DFT results

| Compound | System | Theory | Remark | Result |
|---|---|---|---|---|
| W on Ga's site with added H near the interface of amorphous SiO2 on amorphous InGaZnO4 (model 2) | 1.8 Å into the amorphous InGaZnO4 from interface 1 | TASK | one site in one model; one charge is only metastable; the glass itself may hold the carrier; the passivant doesn't stay bonded at the defect; includes a wider rearrangement of the stack; an unsure charge correction; not checked against measurements | defect level (+4/+3) above E_V of a-InGaZnO4 2.54 eV; defect level (+2/+1) above E_V of a-InGaZnO4 2.56 eV |
| indium substituting for aluminum near the interface of amorphous Al2O3 on amorphous InGaZnO4 | site in the amorphous InGaZnO4 film, 0.2 Å off interface 1, CN = 5 (O) | r2SCAN meta-GGA | one site in one model; a metastable level in HSE06; involves a charge at which the stack's own anions bond to each other; the same calculation in HSE06 missed its lab check | defect level (+2/+1) above E_V of a-InGaZnO4 0.44 eV |